{"formula": "NaAgBi", "sg": "P4/nmm", "case": "neutral missing bismuth atom, Bi-rich chemical potentials", "xc": "r2SCAN+rVV10", "defect formation enthalpy ΔHf [eV]": 0.9}
{"formula": "scheelite-type hafnium germanate", "xc": "r2SCAN meta-GGA", "high-frequency dielectric constant ε∞ (r2SCAN)": 4.35}